Calculations on Hg incorporated on the Mg sublattice in periclase (MgO) (ground-state configuration in each charge state) with HSE06 hybrid DFT (remark: the supercell may bias an open shell's anisotropy; not checked against measurements) yield a (dE_f/dε_∥)_min over orientations, (001) biaxial strain, tension positive, q = +1, E_F = E_VBM of -189 meV/%, a largest (most positive) strain derivative of the formation energy among defect orientations, (001) biaxial tension, charge state +1, Fermi level at the valence band maximum of -79 meV/%, a rate of change of the formation energy with uniaxial-stress tensile strain along [110], q = +1, Fermi energy at the valence band edge, lowest value over orientations of -90 meV/% and a maximum strain derivative of the defect formation energy over orientations, uniaxial tension along [110], charge state +1, Fermi level at the VBM of -38 meV/%.
Calculations on a single W adatom on W(110) with Zn in a quarter of its top layer with RPBE (remark: not checked against measurements; the added element's arrangement is assumed) yield an adatom migration barrier for hopping in the most favorable direction of 1.911 eV.
With LC-ωPBE-D3(BJ)/SMD//B3LYP-D4, we obtain for Zr–N bond cleavage in Zr(OH)3-NHZr(OH)3 (a cluster model of an oxidized zirconium nitride surface) by HCl in aqueous solution (1 M pre-complexed etchant, +3 explicit H2O, new metal-ligand bond forms first) (remark: this method missed its lab check; no saddle was found, so a constrained structure stands in for it; includes the metal's uptake of water; the metal may hold too few waters; forms with a further bridge, which can be much lower, were left out) a relative free energy of TS2 at 25 °C (Zr-N cleavage, separated reactants taken as zero) of -120.0 kJ/mol.
With RPBE, we obtain for substitutional Co in face-centered cubic Rh (remark: the same calculation in PBEsol missed its lab check) a defect relaxation volume of -2.2 Å^3, a dE_f/dε for biaxial strain in the (111) plane, tension positive of 48 meV/% and a ∂E_form/∂ε for [100] uniaxial loading with free lateral relaxation, tensile strain positive of 13 meV/%.
With r2SCAN with half a core hole, we obtain for an O atom (neighbours Ga at 1.86 Å (which has 5 O), In at 2.08 Å (5 O), In at 2.08 Å (5 O)) in amorphous In-Ga-Zn oxide (In:Ga:Zn = 1:2:1) (defect-free, quenched sample 2, 1 eV broadening, energy scale calibrated to ZnO's measured peak) (remark: such values missed their lab check; a learned potential made the glass) a photon energy at which the O K-edge absorption cross section first reaches 0.25 Mb of 530.89 eV, a centre of gravity of the oxygen K-edge X-ray absorption spectrum over 528–548 eV of 538.97 eV, an O K-edge XAS peak position (1st of 4 peaks) of 532.2 eV, a position of the 2nd of 4 oxygen K-edge absorption peaks of 537.9 eV, an O K-edge absorption peak energy (3rd of 4 peaks) of 539.5 eV and an O K-edge XAS peak position (4th of 4 peaks) of 545.8 eV.
Calculations on [MoF6(H2O)] + F⁻ = [MoF7]⁻ + H2O in water with PBE0-D3(BJ)/SMD//B3LYP-D4 with no outer waters (remark: the same calculation in ωB97M-V/SMD missed its lab check; the method's mean absolute error on like measurements is 8.8 log units) yield a log K for binding at 25 °C of 23.3.
With PBE0-D3(BJ), we obtain for the gas-phase reaction TiCp2I2 → TiCp2I + I an enthalpy of bond dissociation at 298 K of 170.1 kJ/mol and an entropy change of the reaction at 298 K and 1 bar of 149 J/(mol K).
Calculations on a vacancy of N in wurtzite AlN in P63mc (net spin 0 μB at charge +3 and 1 μB at charge +2) with HSE06 hybrid DFT (remark: such values missed their lab check) yield a reorganization energy in charge state +3, from the optimized geometry of charge state +2 of 1.10 eV, a Huang–Rhys factor S for relaxation in charge state +3 from the geometry of charge state +2 of 28, an energy of the effective phonon mode at charge +3, 1D configuration coordinate for the +3/+2 transition of 35 meV, a reorganization energy in charge state +2, from the optimized geometry of charge state +3 of 1.24 eV, a Huang–Rhys factor S for relaxation in charge state +2 from the geometry of charge state +3 of 29 and an energy of the effective phonon mode at charge +2, 1D configuration coordinate for the +3/+2 transition of 39 meV.
Calculations on Cl incorporated on the N sublattice in sinoite (Si2ON2) (Δμ_i = 0 for all elements, relative to the elemental phases) with rev-vdW-DF2 with HSE06 band edges (remark: not converged with the cell's size; not checked against measurements) yield a formation energy ΔE_f with the Fermi level at the center of the bandgap of 4.93 eV and a favoured charge state with the Fermi energy at the middle of the band gap of 0.00 e.
With PBEsol ΔSCF on r2SCAN+rVV10 geometries, we obtain for a Si atom (bonded to 2 H, and to 2 Cu of the surface) of intact adsorbed SiH2I2 on clean Cu(111) (at a coverage of 1.14/nm²) (remark: not checked against measurements; partly dissociated, with a bond stretched by over 18%; at best metastable, as a reacted form is lower) a Si 2p3/2 core-level shift relative to Si bonded to 2 H and 2 I in gas-phase SiH2I2 after adding the work function of the adsorbate-free surface of -2.83 eV.
With r2SCAN meta-GGA, we obtain for In incorporated on the Ni sublattice in B2 NiAl (remark: not checked against measurements) a diagonal component of the isotropic elastic dipole tensor, P_11 = P_22 = P_33 (positive for lattice expansion) of 15.1 eV.
With harmonic transition-state theory on RPBE//rev-vdW-DF2, we obtain for the reaction SiHI2* → SiI2* + H* on Si-terminated PtSi(011) (axes b < a < c) a base-10 logarithm of the forward reaction rate constant in s⁻¹ at 200 °C of 5.0, a base-10 logarithm of the forward reaction rate constant in s⁻¹ at 300 °C of 6.5, a base-10 logarithm of the forward reaction rate constant in s⁻¹ at 400 °C of 7.5 and a log₁₀(k_−1/s⁻¹), reverse step, per site with θ = 1 for each reacting adsorbate, T = 300 °C of 5.2.
Calculations on Mo incorporated on the Si sublattice in orthorhombic NiSi in Pnma with RPBE on r2SCAN geometries (remark: not checked against measurements) yield a defect formation energy of dissolved Mo, chemical potentials fixed by bulk Mo and bulk Si of 2.71 eV.
Calculations on an O atom (bonded to 2 Ga and 1 Zn; 3.80 Å from the defect) at an O vacancy holding two H (charge +2; as one H on metal and a hydroxyl; the missing O was bonded to 2 In and 2 Zn; nearest metals In at 1.9 Å, In at 2.1 Å, Zn at 2.4 Å, Zn at 3.1 Å and Ga at 3.6 Å) in amorphous InGaZnO4 of low density (5.53 g/cm³) with HSE06 on r2SCAN geometries (remark: such values missed their lab check; a learned potential made the glass) yield a ¹⁷O quadrupolar coupling constant C_Q of 5.35 MHz.
Calculations on the cyclic fragment cyclo[CH2CH2CH2CH2CH2CH2CHCH] on the Si-terminated IrSi(011) slab (cell axes b < a < c) with detailed balance with unit sticking on optB88-vdW//rev-vdW-DF2 (remark: the same calculation in rev-vdW-DF2 missed its lab check on binding energies) yield a base-10 logarithm of the desorption rate constant in s⁻¹ at 200 °C of 4.0, a base-10 logarithm of the desorption rate constant in s⁻¹ at 300 °C of 6.5 and a base-10 logarithm of the desorption rate constant in s⁻¹ at 400 °C of 8.2.
With r2SCAN + T-matrix, we obtain for Sb incorporated on the B sublattice in zinc blende BP (neutral charge state) (remark: not checked against measurements; rough, as its electronic state depends on the k-points) a resonance frequency for phonon scattering of 2.3 THz.